First-principles data

1. zinc-blende BP (F-43m, cubic), Pt in an interstitial position (Pt_i): HSE06 (remark: a lower state may be missing; spin-orbit coupling matters here, and is left out; less sure for a partly filled d or f shell; a charge may not be stable; this method missed its lab check) ε(2+/+) − E_v 0.12 eV, E_c − ε(2+/+) 1.84 eV
2. (Ca, Nb) co-doped layered hexagonal GaN with 8.33% Ca and 4.17% Nb on the cation sites, layers held flat, fully relaxed, single Ga42Ca4Nb2N48 SQS: r2SCAN+rVV10 (remark: not checked against measurements) a-axis length 3.375 angstrom, c-axis lattice parameter 4.680 angstrom